PBEsol run on IrMnTiZn, slab model of the (110) surface, about 8 Å thick, with Hf for the outermost Ti finished: work function = 4.48 eV
PBEsol run on ordered Ba₀.₅Sr₀.₅ (space group Fd3̄m, No. 227), (110)-oriented surface, 10.1 Å film finished: work function = 2.51 eV
HSE06 run on AgLa₂Sc (space group P4mm, No. 99), (110)-oriented surface, 10.0 Å film finished: work function = 2.89 eV
HSE06 run on CuGaPt₂ (space group I4/mmm, No. 139), (100)-oriented surface, 6.0 Å film (remark: doubtful: the k-mesh, or the interpolation on it, may be too coarse) finished: work function = 4.89 eV
LDA run on AgBaBiSr (space group F4̄3m, No. 216), (110)-oriented surface, 8.6 Å film (remark: doubtful) finished: work function = 2.73 eV
HSE06 run on Au2Zn2Al, (010) film, about 14 Å thick (on the ordered crystal's own axes), with Pd for the outermost Au (remark: doubtful: the cells may differ in a second way, such as a distortion that only some of them made, so their differences needn't come from the stated change) finished: work function = 4.35 eV
PBEsol run on RhCo2Pt, (100) film, about 7 Å thick, with Ru for the outermost Co finished: work function = 5.25 eV
PBEsol run on TiCoP (space group Pnma), (001) surface, 6.8 Å film finished: work function = 3.91 eV
optB88-vdW run on HfIn₆Ti₅ (space group Immm, No. 71), (001)-oriented surface, 19.0 Å film finished: work function = 4.24 eV
HSE06 run on Ir4CoAl5 (space group P4/mmm), (101) surface, 11.6 Å film (remark: doubtful) finished: work function = 4.03 eV
HSEsol run on IrPt₂Sn₄ (space group R3̄m, No. 166), (101̄1)-oriented surface, 10.9 Å film finished: work function = 4.40 eV
PBEsol run on Co₅Pd (space group P3̄m1, No. 164), (101̄0)-oriented surface, 6.6 Å film finished: work function = 4.77 eV
HSE06 run on InSbTe₂, substitutional Se on the Te site (5-fold site) in a sheet, 1 in 16 finished: work function = 4.00 eV
r2SCAN run on Ge₆Mo₂W (space group Fmmm, No. 69), (100)-oriented surface, 9.3 Å film finished: work function = 4.33 eV
r2SCAN run on As₂Rh₂Sr (space group I4/mmm, No. 139), (100)-oriented surface, 8.1 Å film finished: work function = 3.95 eV
PBEsol run on In₅PtY₃ (space group P6̄2m, No. 189), (101̄0)-oriented surface, 19.2 Å film finished: work function = 3.70 eV